Simulation summary

compound	case	method	remark	result
amorphous indium gallium zinc oxide with an atomic ratio of In:Ga:Zn = 3:2:1	O atom (bonded to 3 In; 3.80 Å from the defect) at interstitial H (charge -1; as H on metal; nearest metals In at 1.8 Å, Ga at 2.4 Å, Ga at 2.9 Å, In at 2.9 Å and Zn at 3.0 Å)	r²SCAN	such values missed their lab check; a learned potential made the glass; usually not the lowest form at this charge	nuclear quadrupole coupling constant C_Q of ¹⁷O 5.69 MHz; EFG asymmetry parameter η 0.45
amorphous oxide of In and Ga in the atomic ratio 1:5	O atom (bonded to 1 In and 2 Ga; to 2 Ga without the defect; 2.88 Å from the defect) at interstitial H (charge -1; as H on metal; nearest metals In at 1.8 Å, Ga at 2.5 Å, Ga at 2.7 Å, Ga at 2.9 Å and Ga at 3.0 Å)	r²SCAN	such values missed their lab check; a learned potential made the glass; usually not the lowest form at this charge; the sign means little, as η is near 1	nuclear quadrupole coupling constant C_Q of ¹⁷O -4.11 MHz; EFG asymmetry parameter η 0.93
amorphous indium gallium zinc oxide with an atomic ratio of In:Ga:Zn = 3:1:1	O atom (bonded to 3 In at 2.06 to 2.18 Å), defect-free, melt-quenched sample 5	HSE06 on r2SCAN geometries	such values missed their lab check; a learned potential made the glass	nuclear quadrupole coupling constant C_Q of ¹⁷O 3.24 MHz
amorphous indium gallium zinc oxide with an atomic ratio of In:Ga:Zn = 5:1:6	O atom (of a hydroxyl; neighbours Zn at 2.04 Å (which has 4 O), Ga at 2.15 Å (5 O), In at 2.31 Å (5 O); H at 0.967 Å; 0.97 Å from the defect) at interstitial H (charge -1; as a hydroxyl; nearest metals Zn at 2.5 Å, Zn at 2.6 Å, Ga at 2.7 Å, In at 2.7 Å and In at 2.8 Å)	r²SCAN	such values missed their lab check; a learned potential made the glass; it may ionize in a larger cell; metals trap two of the electrons, and in HSE06 such forms are almost never as stable as charge +1; includes a lasting rearrangement of the glass	nuclear quadrupole coupling constant C_Q of ¹⁷O -6.58 MHz; EFG asymmetry parameter η 0.41
amorphous oxide of Ga and Zn in the atomic ratio 5:1	O atom (bonded to 3 Ga; to 4 Ga without the defect; 3.06 Å from the defect) at interstitial H (charge -1; as a hydroxyl; nearest metals Ga at 2.3 Å, Ga at 2.5 Å, Ga at 2.6 Å, Zn at 2.7 Å and Ga at 2.9 Å)	LAK on r2SCAN geometries	such values missed their lab check; a learned potential made the glass; metals trap two of the electrons	nuclear quadrupole coupling constant C_Q of ¹⁷O -5.00 MHz
amorphous oxide of In and Zn in the atomic ratio 5:1	O atom (bonded to 3 In and 1 Zn at 1.92 to 2.20 Å), defect-free, melt-quenched sample 6	HSE06 on r2SCAN geometries	such values missed their lab check; a learned potential made the glass	nuclear quadrupole coupling constant C_Q of ¹⁷O 2.17 MHz
amorphous oxide of In and Ga in the atomic ratio 2:1	O atom (bonded to 1 In and 1 Ga; to 2 In and 1 Ga without the defect; 1.51 Å from the defect) at interstitial H (charge +1; as a hydroxyl; nearest metals In at 2.3 Å, Ga at 2.4 Å, Ga at 2.7 Å, In at 3.0 Å and In at 3.2 Å)	LAK on r2SCAN geometries	such values missed their lab check; a learned potential made the glass	nuclear quadrupole coupling constant C_Q of ¹⁷O -5.53 MHz
amorphous oxide of In and Ga in the atomic ratio 1:2	O atom (bonded to 3 Ga; 2.79 Å from the defect) at an O vacancy holding one H (charge -1; as H on metal; the missing O was bonded to 1 In and 3 Ga; nearest metals Ga at 1.4 Å, Ga at 2.0 Å, Ga at 2.3 Å, In at 3.1 Å and Ga at 3.3 Å)	LAK on r2SCAN geometries	such values missed their lab check; a learned potential made the glass; metals trap two of the electrons, and in HSE06 such forms are almost never as stable as charge +1	nuclear quadrupole coupling constant C_Q of ¹⁷O -4.74 MHz
amorphous indium gallium zinc oxide with an atomic ratio of In:Ga:Zn = 2:3:1	O atom (bonded to 2 In and 1 Ga; 3.18 Å from the defect) at an O vacancy with one H 2.0 Å away (charge -1; as H on metal; the missing O was bonded to 1 In and 2 Ga; the metals nearest to the vacant site are In at 1.5 Å, Ga at 2.0 Å, Ga at 2.6 Å, Zn at 3.3 Å and Ga at 3.4 Å)	r²SCAN	such values missed their lab check; a learned potential made the glass; it may ionize in a larger cell; metals trap two of the electrons, and in HSE06 such forms are almost never as stable as charge +1	nuclear quadrupole coupling constant C_Q of ¹⁷O 5.35 MHz; EFG asymmetry parameter η 0.37
amorphous indium gallium zinc oxide with an atomic ratio of In:Ga:Zn = 1:3:6	O atom (bonded to 1 In and 2 Ga; 3.26 Å from the defect) at an O vacancy holding one H (charge +1; as H on metal; the missing O was bonded to 1 In, 1 Ga and 2 Zn; nearest metals Zn at 1.9 Å, Zn at 2.0 Å, Ga at 2.4 Å, In at 2.4 Å and Zn at 2.9 Å)	LAK on r2SCAN geometries	such values missed their lab check; a learned potential made the glass	nuclear quadrupole coupling constant C_Q of ¹⁷O 4.17 MHz
amorphous oxide of In and Ga in the atomic ratio 1:1	O atom (bonded to 1 In and 2 Ga; 3.32 Å from the defect) at interstitial H (charge -1; as a hydroxyl; nearest metals In at 2.4 Å, Ga at 2.4 Å, Ga at 2.5 Å, Ga at 2.8 Å and Ga at 3.1 Å)	LAK on r2SCAN geometries	such values missed their lab check; a learned potential made the glass; it may ionize in a larger cell; metals trap two of the electrons, and in HSE06 such forms are almost never as stable as charge +1	nuclear quadrupole coupling constant C_Q of ¹⁷O 5.32 MHz
amorphous oxide of In and Zn in the atomic ratio 1:2	O atom (bonded to 1 In and 4 Zn; to 1 In and 3 Zn without the defect; 2.58 Å from the defect) at interstitial H (charge -1; as H on metal; nearest metals Zn at 1.6 Å, In at 1.8 Å, Zn at 2.4 Å, Zn at 2.9 Å and Zn at 3.1 Å)	HSE06 on r2SCAN geometries	such values missed their lab check; a learned potential made the glass; usually not the lowest form at this charge	nuclear quadrupole coupling constant C_Q of ¹⁷O -1.35 MHz